{"compound": "HfTiS4", "space_group": "C2/m", "method": "HSE06 with spin–orbit coupling", "600 K thermoelectric power (TEP) without doping [uV/K]": 115, "900 K thermoelectric power (TEP) without doping [uV/K]": 101}
{"compound": "chalcopyrite InGaP2", "method": "r2SCAN", "hole Fröhlich polaron binding energy [meV]": 12, "Fröhlich binding energy for electrons [meV]": 6}